PbGe$_{5}$Si$_{2}$ (Pmm2, no. 25)
functional: HSE06
lowest optical phonon at the zone centre (negative if imaginary): 53.22 cm⁻¹

Cs$_{3}$PS$_{3}$ (R3m, no. 160), uniaxially strained by +0.75% along [1-100]
functional: r2SCAN
energy relative to the unstrained cell: 0.087 meV/atom
uniaxial stress, positive in tension: 0.105 GPa